oxidation of the Si–Ge bond in the SiGe cluster model Si(OH)3-Ge(GeH3)3 by HO2⁻ in water, with 3 extra water molecules treated explicitly, 1 mol L⁻¹ etchant, oxidation via a multistep mechanism by ωB97M-V/SMD//B3LYP-D4 (remark: this method missed its lab check) => G_rel of the 1st TS (forming Si–O bond, 25 °C, zero at separated reactants) 14.2 kJ/mol, ΔG of the adduct intermediate with respect to the separate reactants at 25 °C -9.2 kJ/mol, ΔG(TS2) vs. separated reactants (Ge–O forming, Si–Ge and O–O breaking, H transfer, 25 °C) 5.5 kJ/mol, ΔG(separated reactants → product complex) at 25 °C -456.5 kJ/mol
amorphous In-Ga-Zn oxide (In:Ga:Zn = 3:2:1), In atom (bonded to 5 O; 3.74 Å from the defect) at an O vacancy holding one H (charge +1; as H on metal; the missing O was bonded to 3 In and 1 Ga; nearest metals In at 2.1 Å, In at 2.3 Å, In at 2.3 Å, Ga at 2.4 Å and Ga at 3.7 Å) by HSE06 on r²SCAN geometries (remark: such values missed their lab check, which had only other elements; a learned potential made the glass) => ¹¹⁵In nuclear quadrupole coupling constant (C_Q) 234 MHz
H interstitial in the interfacial region of Al2O3 on As-terminated (001) GaAs, 4.4 Å into the amorphous Al2O3 from interface 1, the upper As-terminated (001) face of GaAs against Al2O3, bonded to 1 O at charge +1, bonded to 1 Al at charge -1, Fermi level at the VBM of GaAs, against H2 molecules by HISS (remark: one site in one model; its depth differs with its charge; not checked against measurements) => formation energy, charge state -1 0.72 eV
reaction cyclo[CH2CH2CH2CHCHCH]* → chd* + H* on Si-terminated hexagonal MoSi2(10-11), chd: 1,3-cyclohexadiene by RPBE//rev-vdW-DF2 => intrinsic activation energy of the surface step, from the adsorbed reactant 1.17 eV
(100)-oriented anatase TiO2/SnO2 superlattice, 3 and 1 cation planes in turn, stress-free, space group Pmma, the ideal anatase cell's axes by PBEsol on r²SCAN+rVV10 geometries (remark: this method missed its lab check) => electronic dielectric constant along a 6.07, high-frequency dielectric constant along b 5.80, c-axis electronic dielectric constant 5.61
niobium trialuminide (I4/mmm), Fe-for-Nb substitution, chemical-potential range limited by precipitation of the pure elements or by vacancies forming spontaneously, without other compounds as competing phases by PBEsol on r²SCAN geometries (remark: not checked against measurements) => solution energy of Fe under Nb-rich conditions, relative to bulk Fe 1.46 eV, solution energy of Fe under Al-rich conditions, relative to bulk Fe -0.24 eV
one He atom on free-standing monolayer 1H-WS2 with a vacancy of one W and three of its S neighbours (cut from the upper face) by HSE06-D3(BJ) on r²SCAN+rVV10 geometries (remark: r2SCAN+rVV10 missed its lab check on the few such cases measured; the defect has reconstructed, with an atom moved to another site) => physisorption adsorption energy at the upper-surface minimum, negative if favorable -0.024 eV, adsorption energy (in its physisorption well on the way out below, negative if bound) -0.030 eV
otherwise H-covered AlN(0001), reaction N2H4(g) + C2H5* → N2H3* + C2H6(g) (exchange with a surface group; the molecule's H atom bonds to the surface group's C atom, and the rest of the molecule stays on the surface) at a surface Al atom, H on three top atoms in four, a neighbouring Al bears H, 1.00 nm² cell by r²SCAN+rVV10 (remark: not checked against measurements; the surface rearranged as it relaxed) => E_ads before reaction (negative = bound) -2.60 eV, overall reaction energy ΔE (isolated reactants → isolated products) -2.51 eV, energy of the adsorbed products relative to the separated reactants, prior to desorption -3.17 eV, ΔE_des (gaseous product) 0.67 eV
alpha-quartz GeO2 (P3121), Gd on Ge's site by r²SCAN with HSE06 band edges + a polaron self-interaction correction (remark: this method missed its lab check on levels) => zero-phonon line (ZPL) for electron capture at q = 0 3.06 eV, Franck–Condon relaxation energy on electron trapping by the 0 charge state 1.21 eV, mean phonon energy ħω for electron capture at q = 0 55 meV, Huang–Rhys factor (lower bound) for electron capture in the 0 charge state 21.7, classical barrier for nonradiative electron capture in the 0 charge state 0.71 eV, FWHM at 300 K of the luminescence from electron capture by a centre of charge 0 0.68 eV
MgZnO2 (Pmc21), F interstitial defect, ordered alloy by DD-RSH-CAM => minimum F–Mg interatomic distance in charge state -1 1.94 Å
monoclinic zirconium oxide (P21/c), F-for-O substitution next to an Y-for-Zr substitution, energetically preferred configuration in each charge state by DD-r²SCAN (remark: the supercell may bias an open shell's anisotropy; not checked against measurements) => linear strain dependence of the formation energy under in-plane biaxial tension on (001), defect charge +1, Fermi level pinned at the valence band edge -103 meV/%, linear coefficient of E_f(ε) for uniaxial stress in the [100] direction, ε > 0 in tension, charge state +1, εF at the VBM -16 meV/%
β-Si3N4(0001) with 6.0 NH2 and 6.0 NH per nm², band of the N-H stretch of hydrogen-bonded NH2 bonded to Hf and Si (the higher in wavenumber of 2 such; one mode per cell) at the reacting site after the step N-HfCl3* + NH3 → N-HfCl2(NH2)* + HCl (earlier: HfCl4 binds at N-H and loses Cl as HCl), 1.5 nm² cell by rev-vdW-DF2 (remark: the product may have lower forms) => average length of the stretching bonds 1.033 Å
pristine Cu2O(111) after adsorption of 2.4 HBr/nm², removal of one surface atom as CuBr(g), 1.24 nm² supercell by r²SCAN+rVV10 (remark: not checked against measurements; a rebuilt layer, which a real surface needn't reach; an upper bound; its electronic state is in doubt) => removal energy at the easiest site found, with any ligands taken from the surface 3.24 eV
the gas-phase dissociative electron attachment e⁻ + Sb(OH)(OiPr)2 → Sb(OH)(OiPr)⁻ + OiPr by ωB97M-V//ωB97X-D3(BJ) (remark: not checked against measurements) => thermodynamic threshold energy at 0 K 2.17 eV
gallium(III) nitride, Ca-for-Ga substitution next to a Li interstitial defect, charge +1, spin 1/2, about Cs symmetry, nucleus: Ga with 4 N at 1.91 to 2.00 Å, 2.0 Å from the atom with the most spin by r²SCAN on HSE06 geometries => e²qQ/h for ⁶⁹Ga 26.7 MHz, Voronoi spin population of the atom -0.006 electrons
bare TiN(100) surface, C atom (bonded to 2 H and 2 C) of intact adsorbed Si(nPr)(OMe)3, at a coverage of 0.56/nm² by PBEsol ΔSCF on r²SCAN+rVV10 geometries (remark: its lab check passed, but had no case like this; the hole is probably overscreened in this small cell) => C 1s BE (vs. EF, one-point calibration to experiment) 285.98 eV
C at the coincidence-site interface joining Ru(0001) to TiN(001), 1.01 nm² of interface per solute atom, surface cell ratio 16:11, relative rotation 4.3°, residual TiN strain 3.1% / -0.2% by GGA-PBEsol (remark: the same calculation in r2SCAN missed its lab check; an idealized interface, with no sites tried inside the TiN) => Rice-Wang change in work of separation per solute atom, solute on the Ru fracture surface (negative if embrittling) -0.53 eV
tungsten disulphide, W knock-on, 2H, 6-fold S-coordinated PKA, 150 atoms, T = 0 K, r2SCAN+rVV10 lattice constants, PKA direction [-1 0.73 0.27 -0.02] at 55° to a bond, impact parameter 0.8 Å on the W atom 3.1 Å ahead by r²SCAN molecular dynamics (remark: not checked against measurements; an atom ends near the limit at which its site counts as vacant) => Ed (Frenkel defect, not necessarily of the primary knock-on atom) 49.1 eV
the reactant complex of the gas-phase oxidative addition MoBr4 + CH3CH2I → Mo(C2H5)Br4I, triplet by ωB97X-D3(BJ) => length of the C–I bond that is cleaved in the reaction 2.13 Å, Mayer bond order (MBO) of the C–I bond cleaved during the reaction 0.99, Mo-C bond distance (bond that forms during the reaction) 3.86 Å, bond order (Mayer) of the Mo–C bond formed on going from reactants to products 0.00, Mo-I bond distance (bond that forms during the reaction) 2.84 Å, bond order (Mayer) of the Mo–I bond formed on going from reactants to products 0.54
SiH3SiH2 adsorbed on Ru(10-15) precovered with 5.9 Si per nm², 1.35 nm² cell by RPBE//rev-vdW-DF2 (remark: the same calculation in rev-vdW-DF2 missed its lab check on clean surfaces; an adsorbate has partly split) => energy of formation from SiH4(g) and H2(g) -2.56 eV
single adsorbed platinum atom on (110)-oriented copper strained 1.5% in biaxial tension by transition-state theory on RPBE with r²SCAN+rVV10's prefactor (remark: not checked against measurements; the prefactor is assumed, and may be tenfold off) => exchange rate per path with a surface atom at 25 °C 5.1e+06 s⁻¹, exchange rate per path with a surface atom at 100 °C 6.7e+07 s⁻¹, exchange rate per path with a surface atom at 250 °C 1.2e+09 s⁻¹, exchange rate per path with a surface atom at 400 °C 6.3e+09 s⁻¹
gas-phase dissociative electron attachment e⁻ + Si(SiMe3)Cl3 → Si(SiMe3)Cl2 + Cl⁻ by CCSD(T)//ωB97X-D3(BJ) (remark: not checked against measurements) => thermodynamic threshold energy at 0 K 1.10 eV
Co(acac)2 adsorbed on Co/Si-terminated CoSi(100) precovered with 6.4 Cl per nm², 1.56 nm² cell, acac: acetylacetonate by optB88-vdW//rev-vdW-DF2 (remark: the same calculation in rev-vdW-DF2 missed its lab check on clean surfaces) => adsorption energy ΔE_ads (exothermic negative) -1.66 eV
InGaZnO4 (amorphous, surface OH: 6.9 nm⁻²), band of the bend of OH bonded to two Zn (the lower in wavenumber of 2 such; one mode per cell) at the reacting site before the step O-AlCl2* + H2O → O-AlCl(OH)* + HCl (earlier: AlCl3 monomer binds at O-H and loses Cl as HCl), 1.2 nm² surface cell by r²SCAN+rVV10 (remark: such values missed their lab check in r2SCAN+rVV10; one small patch, and a learned potential made the glass) => harmonic frequency 719 1/cm, ω_harm (D in place of H) 529 1/cm